Computed values

WMo2S5Te, neutral S vacancy (site 5 of 5) in a sheet, 27-atom cell by GGA-PBEsol (remark: doubtful) -> CBM depth below vacuum 4.18 eV
tetragonal titanium nickel silicide TiNi₂Si₃(101) (I4/mmm, No. 139), 7.3 Å thick film by HSE06 hybrid DFT (remark: doubtful: it includes the strain energy of another functional's geometry) -> surface energy 1.94 J m⁻²
cubic intermetallic WPt₁₂ (Im3̄, No. 204) by EAM (force field) (remark: without LO-TO splitting) -> ω_max(Γ) 169 cm-1
orthorhombic intermetallic WRu₆Al₅(010) (Cmmm, No. 65), 12.7 Å thick film by MGGAC -> near-Fermi-level density of states (DOS, window half-width ≈ 0.2 eV) 0.516 states/eV per atom
tetragonal intermetallic Hf₂Ru(110) (P4/mmm, No. 123), 4.5 Å thick film by HSE06 hybrid DFT -> near-Fermi-level density of states (DOS, window half-width ≈ 0.2 eV) 0.739 states/eV per atom
rhombohedral intermetallic BaPtZnIn (R3m, No. 160), Fe_Pt, substitution level 1/8 by BEEF-vdW -> near-Fermi-level density of states (DOS, window half-width ≈ 0.4 eV) 0.614 states/eV per atom, spin polarization ratio near the Fermi energy -9.44 %, total magnetic moment per cell 2.371 Bohr magnetons, maximum atom-resolved spin moment 2.505 Bohr magnetons
tetragonal Si₇C(100) (I4̄2m, No. 121), 5.2 Å thick film by TASK -> theoretical E_gap 0.28 eV
M-type gadolinium tantalate by PBEsol+U -> maximum atom-resolved spin moment 6.847 Bohr magnetons